First-principles data

[HSE06 + one-dimensional multiphonon theory] wurtzite gallium mononitride (P6_3mc), defect pair of an O substitutional on N and the H interstitial, net spin 1 μB at charge +1 and 0 μB at charge 0, in a metastable form at charge 0 (remark: one charge is never the lowest (negative U); the pair isn't bound at some charges; such values missed their lab check badly, and real capture can be far faster): electron capture cross section by direct multiphonon emission at 150 K for the defect in charge state +1 = 5.2e-14 cm²
[HSE06 + one-dimensional multiphonon theory] rutile SnO2 (P42/mnm), Ni on Sn's site, net spin 3 μB at charge -1 and 2 μB at charge -2 (remark: the spin is unsure; other routes probably dominate; such values missed their lab check badly, and real capture can be far faster): σp (direct multiphonon, 150 K, q = -2) = 3e-18 cm², σp (direct multiphonon, 450 K, q = -2) = 8.1e-18 cm², Cp (300 K, direct multiphonon capture, defect charge q = -2 before capture) = 3.5e-11 cm³/s, activation energy of the hole capture cross section near 300 K for charge state -2 = 0.04 eV
[HSE06 + one-dimensional multiphonon theory] C-type yttrium sesquioxide, H interstitial, net spin 0 μB at charge +1 and 1 μB at charge 0 (remark: one charge is never the lowest (negative U); from an extrapolated curve; such values missed their lab check badly, and real capture can be far faster): electron capture cross section by direct multiphonon emission at 150 K for the defect in charge state +1 = 1.3e-14 cm²